DFT results

MnFePdNi5 (Amm2, No. 38) was studied in DFT-PBEsol (remark: without LO-TO splitting), where its maximum zone-center phonon frequency (no LO-TO splitting) equals 290 cm^-1. InGaCdO4 (R3m, No. 160) was studied in DFT-PBEsol (remark: without LO-TO splitting), where its maximum zone-center phonon frequency (no LO-TO splitting) equals 602 cm^-1. Within MACE-MPA-0 (machine-learned potential), AgAlSnTe4 (I-4, No. 82) (remark: without LO-TO splitting) is found to have a maximum zone-center phonon frequency (no LO-TO splitting) of 281 cm^-1. Mg3SnSSe3 (Cm) was studied in MACE-MPA-0 (machine-learned potential) (remark: without LO-TO splitting), where its maximum zone-center phonon frequency (no LO-TO splitting) equals 259 cm^-1. Hf4TiTa (Amm2, No. 38) was studied in PET-OMat-S (machine-learned potential) (remark: without LO-TO splitting), where its maximum zone-center phonon frequency (no LO-TO splitting) equals 159 cm^-1. Ta3PdNi2 (P4/mmm, No. 123) was studied in MACE-MPA-0 (machine-learned potential) (remark: without LO-TO splitting), where its maximum zone-center phonon frequency (no LO-TO splitting) equals 183 cm^-1. Cs4Na2SbP (P-6m2) was studied in N12 (remark: without LO-TO splitting), where its maximum zone-center phonon frequency (no LO-TO splitting) equals 159 cm^-1. C8H6S2 (P21/c, No. 14) was studied in rVV10 (remark: without LO-TO splitting), where its maximum zone-center phonon frequency (no LO-TO splitting) equals 3164 cm^-1.